At the rev-vdW-DF2//r²SCAN+rVV10 level, the reaction Zr* + 4 F* + CF3COOH(g) → Zr vacancy + ZrF3(CF3COO)(g) + HF(g) at a top Zr atom (originally bonded to 6 F; already out on the surface, 6.4 Å from its lattice site) on fluorinated m-ZrO₂(1̄11), F areal density 18.0 × 10¹⁴ cm⁻² (surface: rebuilt, cell area: 1.33 nm²) (remark: r2SCAN+rVV10 missed its lab check on which materials etch; the surface has many rebuilt forms, and lower ones may exist; the surface is metastable, as it has a lower form) shows an overall reaction energy per atom removed of 2.34 eV.
At the RPBE//r²SCAN+rVV10 level, the reaction Ni* + 2 Cl* + 2 H2(g) → NiH2(g) + 2 HCl(g) at the added Ni atom (originally bonded to 4 Cl) on NiCl2(10-14) with one added NiCl2 unit (1.44 nm² cell) (remark: r2SCAN+rVV10 missed its lab check on which materials etch; another spin state is close in energy; its electronic state is in doubt) shows an overall reaction energy per atom removed of 3.06 eV.
According to r²SCAN+rVV10, the etch reaction CaF2(s) + 2 HBr(g) → CaBr2(g) + 2 HF(g) of CaF₂ bulk (Fm-3m) has an overall reaction energy per atom removed of 3.96 eV.
According to HSE06-D3(BJ)//r²SCAN+rVV10, the reaction Hf* + 4 F* + 3 HCl(g) → Hf vacancy + HfFCl3(g) + 3 HF(g) at a top Hf atom (originally bonded to 6 F) on HfF4(-111) (1.78 nm² cell) (remark: r2SCAN+rVV10 missed its lab check on which materials etch) has an overall reaction energy per atom removed of 3.17 eV.